Simulation summary

β-N4Si3, substitutional P impurity at the Si site neighboring an O interstitial, μ_tot(q = -2) = 1 μB, μ_tot(q = -3) = 0 μB, q = -3 in a metastable atomic configuration by DD-r2SCAN (remark: one charge is never the lowest (negative U)) → configuration-coordinate difference ΔQ between the q = -2 and q = -3 equilibrium geometries 8.24 amu^½ Å, maximum atomic displacement between charge states -2 and -3 1.09 Å
cluster of 2 Bi atoms on the bare RuAl(110) surface, lowest in energy among the flat-lying isomers by PBEsol → closest Bi···Bi contact within the cluster 3.47 Å, nearest-neighbour distance to surface Ru 2.69 Å, overall charge state of the cluster from Bader charge analysis 0.11 e, net Hirshfeld spin moment of the cluster 0.0 Bohr magnetons, adhesion energy of the cluster to the support, without cluster relaxation energy (positive = attractive) 7.12 eV
Cl-substitutional P in freestanding ML BiOCl by r2SCAN+rVV10 (remark: the same atoms are lower as another defect; one charge is never the lowest in HSE06 (negative U); such values missed their lab check) → (0/-) charge transition level above the VBM 1.56 eV, (0/-) charge transition level below the CBM 1.63 eV, vacuum-referenced (0/-1) charge transition level -6.15 eV
uncovered (110) face of tungsten, O atom (bonded to C, and to W of the surface) of intact adsorbed benzaldehyde, surface concentration Γ = 0.88 nm⁻² by RPBE ΔSCF on r2SCAN+rVV10 geometries (remark: its lab check passed, but had no case like this) → O 1s binding energy (referenced to the Fermi level, calibrated to one measured line) 531.07 eV
an intermediate of the gas-phase reaction Ru(C2H5)Cp(CO)2 + Si(OH)(OSiH3)3 → Ru(C2H5)(OH)(CO)2 + Si(OSiH3)3(cyclo[CHCHCHCHCH]), singlet, with both the old and the new bonds; second reactant: a molecular model of a lone silanol; surface modeled: silica by ωB97X-D3(BJ) → Ru-C bond length (bond that breaks during the reaction) 2.59 Å, Ru-C Mayer bond order (bond broken by the reaction) 0.51, Si-O bond length (bond that breaks during the reaction) 1.74 Å, Si-O Mayer bond order (bond broken by the reaction) 0.95, d(Ru–O) for the bond formed by the reaction 2.15 Å, MBO of the Ru–O bond that forms in the reaction 0.28
interstitial B near the interface of HfO2/SiO2 on Si(001) (model 2), 0.0 Å into the amorphous SiO2 from interface 3, the second interface of SiO2 with HfO2, bonded to 2 O at charge +3, bonded to 2 Hf + 1 O at charge -1 by HISS (remark: one site in one model; one charge is only metastable; the same calculation in HSE06 missed its lab check) → (0/-1) charge transition level above the Si VBM 1.86 eV
HfSSe-on-ZrS2 bilayer, AbC BcA stacked, with the HfSSe layer ordered Se-Hf-S upward, stacking listed bottom to top, anions in uppercase, layers strained to a common in-plane lattice constant by LDA (remark: not checked against measurements) → ΔE relative to AbC AbC stacking 43.16 meV per unit cell, vertical distance between the nearest atomic planes of adjacent layers 3.012 Å, electrostatic potential step Δφ across the slab (vacuum above minus below) 108.1 mV, frequency of the shearing vibration between rigid layers 8.9 1/cm, ω_LBM (rigid layers) 34.6 1/cm
clean TiN(100) surface, surface Ti atom (bonded to 5 N, and to C of the adsorbate; 0.1 Å below the adsorbate-free surface's top heavy atom) beside the adsorbed product of the step W(CO)6 → W(CO)5* + CO*, surface concentration Γ = 0.86 nm⁻² by PBEsol ΔSCF on r2SCAN+rVV10 geometries (remark: its lab check passed, but had no case like this; the program warned about the relaxation's electronic state; its calibration, in a metal, may not carry over; the product may have lower forms) → Ti 2p3/2 binding energy (referenced to the Fermi level, calibrated to one measured line) 454.66 eV
As2GaIn, In primary knock-on atom (PKA), CuAu-ordered zinc-blende lattice, recoiling atom coordinated by 4 As, 144-atom supercell at 0 K, launched roughly 3° away from [-1-1-1] (67° from the nearest bonded neighbour), 2.1 Å impact parameter on the As atom 4.3 Å ahead, one trajectory, recoil energy 9.09 eV by r²SCAN (remark: not checked against measurements) → E_stored (relaxed defect configuration) 4.80 eV
Fd-3m Si_(1−x)N_x with x = 0.463% (2.3×10²⁰ substitutional N atoms per cm³), neutral dopant in a 3m configuration, repeated periodically, cell clamped at the dopant-free r2SCAN lattice, SO coupling ignored by TASK on r2SCAN geometries (remark: not checked against measurements; another form is close in energy, and other methods may prefer it) → energy shift on doping of the lowest component of the split valence band maximum in the majority-spin channel -0.026 eV, spectral weight w of the lowest-lying sublevel of the majority-spin valence-band edge 64 %, doping-induced shift of the second-lowest level of the split valence band edge (majority spin) 0.060 eV, majority-spin spectral weight carried by the second-lowest level arising from the splitting of the valence band maximum (VBM) 28 %
non-crystalline In-Zn oxide of metal composition In:Zn = 1:3, In atom (bonded to 6 O and 1 H; to 6 O without the defect; 1.86 Å from the defect) at interstitial H (charge -1; as H on metal; nearest metals Zn at 1.7 Å, In at 1.9 Å, Zn at 2.2 Å, In at 2.5 Å and Zn at 2.9 Å) by r²SCAN (remark: not checked against measurements; a learned potential made the glass; usually not the lowest form at this charge; without the cell's charged background, about 0.2 eV higher per unit of positive charge; with the core hole its sign may differ) → In 1s XPS binding energy shift (initial-state approximation) referenced to the mean of all In sites in the defect-free film 0.04 eV, initial-state In 1s core-level binding energy shift relative to the same atom in the defect-free structure -0.05 eV
non-crystalline Ta3N5, reaction Ta-N + CH3OH → Ta-OCH3 + H-N of one molecule with one Ta-N bond, for the bond with the lowest-energy transition state found by PBE0-D3(BJ) on r2SCAN+rVV10 geometries (remark: barely checked against measurements; a learned potential made the glass; probably about 0.2 eV too low, to judge by coupled cluster on molecules; the search is unsure in glasses with a metal; the molecule may have easier ways to react; the attacked bond doesn't fully break; includes the molecule's move from another atom, where it may react more easily) → activation energy relative to the molecule's lowest-energy state next to the bond 0.59 eV